| Formula | Space group | System | Method | Remark | Result |
|---|---|---|---|---|---|
| tetragonal NbAs | I41md, no. 109 | unsupported (001) film with a thickness of 0.59 nm, made, 4 atomic layers thick, inequivalent surfaces, Nb-terminated top covered by an ordered fluorine overlayer at 8.3 atoms nm⁻² | RPBE on rescaled r2SCAN geometries | functionals differ widely on its moments | density of states at the Fermi level (per atom of the conductor) 0.718 states/(eV atom) |
| In-Ga-Zn oxide (amorphous, 1:3:2 metal atomic ratio) | - | O atom (bonded to 2 In and 2 Zn; 3.68 Å from the defect) at interstitial H (charge +1; as a hydroxyl; nearest metals Ga at 2.5 Å, Zn at 2.6 Å, Zn at 2.6 Å, Zn at 2.7 Å and Zn at 2.7 Å) | r2SCAN meta-GGA | such values missed their lab check; a learned potential made the glass | quadrupole coupling C_Q of ¹⁷O 2.53 MHz; field-gradient asymmetry η 0.75 |
| hydroxylated m-ZrO2(-111) with 4.5 bridging OH groups per nm² | - | reaction O-Zr(C5H5)(NMe2)2* + O3 → O-Zr(NMe2)2(C5H5O3)* (oxidant's insertion; following O-H* + ZrCp(NMe2)3 → O-Zr(C5H5)(NMe2)2* + HNMe2; the grafted Zr is bonded to two O of the surface), cell cross-section 1.33 nm² parallel to the surface | r2SCAN+rVV10 | not checked against measurements | reaction energy (from the separated reactants to the product) -1.16 eV |
| cubic LuAl3 | Pm-3m, no. 221 | Lu interstitial (Lu_i), displacing one Al atom from its lattice site | r2SCAN + dilute-defect thermodynamics | not checked against measurements | effective formation energy at low temperature (stoichiometric crystal) 3.99 eV |
| monoclinic HfO2 | - | H interstitial paired with a F interstitial (H_i–F_i), charge -1, spin 1/2, about C1 symmetry, nucleus: Hf with 7 O at 2.05 to 2.22 Å, 3.39 Å from the atom with the most spin | PBEsol on HSE06 geometries | hardly checked against measurements for such a metal; this charge is never the stable one; the orbital term is left out, and may be large; the isotropic part lacks core polarization | isotropic ¹⁷⁷Hf hyperfine coupling a 15.5 MHz; axial ¹⁷⁷Hf hyperfine coupling b (A∥ = a + 2b) -0.97 MHz |
| the coincidence interface of B20 CoSi(001) with two sheets of graphene | - | matched at 4:15 surface cells, rotated by 15°, graphene strained by 0.8% and -3% | r2SCAN+rVV10 | the same calculation in r2SCAN missed its lab check; an idealized interface; the interface was relaxed in a higher electronic state | work of adhesion 0.43 J/m² |
| P_S adjacent to V_S in the same S plane, free-standing 2H-WS2 single layer | - | - | rev-vdW-DF2 | such values missed their lab check | transition level above valence band (+1/0) -0.29 eV; transition level below conduction band (+1/0) 2.15 eV; transition level relative to the vacuum level (+1/0) -6.22 eV; transition level above valence band (0/-1) 0.56 eV; transition level below conduction band (0/-1) 1.30 eV; transition level relative to the vacuum level (0/-1) -5.37 eV |
| O segregant at the N-terminated Ir(111)/TiN(111) coincidence interface | - | energetically preferred site, 1.02 nm² of interface per solute atom, 16:13 surface cells matched at 13.9°, mismatch strain of 0.8% and 0.8% taken up by TiN | r2SCAN meta-GGA | an idealized interface, with no sites tried inside the TiN | shortest O-Ir distance from the solute 1.97 Å; shortest O-N distance from the solute 2.57 Å; Bader charge of the O solute -0.85 e; Voronoi volume of the O solute 15.0 Å³ |